| formula | functional | result |
|---|---|---|
| CH2C adsorbed on Mo/Si-terminated tetragonal MoSi2(110) | rev-vdW-DF2 | shortest bond from adsorbate C to surface Si 1.88 Å; shortest bond from adsorbate C to surface Mo 2.29 Å; C-C bond length within the adsorbate 1.41 Å; C-H bond length within the adsorbate 1.09 Å |
| C2* on Si-terminated TiSi2(021) (C49 phase, cell with a < c < b) | rev-vdW-DF2 | shortest bond from adsorbate C to surface Si 1.91 Å; shortest bond from adsorbate C to surface Ti 2.20 Å; C-C bond length within the adsorbate 1.43 Å |
| CH3 on Co/Si-terminated CoSi2(110) | rev-vdW-DF2 | shortest bond from adsorbate C to surface Si 1.92 Å; C-H bond length within the adsorbate 1.10 Å |
| CH2CHCH on the Si-terminated IrSi(011) surface (axes b < a < c) | rev-vdW-DF2 | shortest bond from adsorbate C to surface Si 1.86 Å; shortest bond from adsorbate C to surface Ir 2.26 Å; C-H bond length within the adsorbate 1.10 Å; longest C-C bond length within the adsorbate 1.51 Å |
| SiC surface species on a NiSi2(111) slab with silicon termination | rev-vdW-DF2 | shortest bond from adsorbate C to surface Si 1.76 Å; shortest bond from adsorbate C to surface Ni 2.09 Å; shortest bond from adsorbate Si to surface Si 2.56 Å; shortest bond from adsorbate Si to surface Ni 2.59 Å; C-Si bond length within the adsorbate 1.76 Å |
| CH2CCH adsorbed on Ni/Si-terminated NiSi(111) | rev-vdW-DF2 | shortest bond from adsorbate C to surface Si 1.88 Å; shortest bond from adsorbate C to surface Ni 2.21 Å; longest C-H bond length within the adsorbate 1.10 Å; longest C-C bond length within the adsorbate 1.52 Å |
| CH3 on Co/Si-terminated CoSi(100) | rev-vdW-DF2 | shortest bond from adsorbate C to surface Si 1.93 Å; shortest bond from adsorbate C to surface Co 2.35 Å; shortest bond from adsorbate H to surface Co 1.84 Å; longest C-H bond length within the adsorbate 1.15 Å |
| CH3CH2CH2 on the Si-terminated PtSi(011) surface (axes b < a < c) | rev-vdW-DF2 | shortest bond from adsorbate C to surface Si 1.89 Å; C-C bond length within the adsorbate 1.53 Å |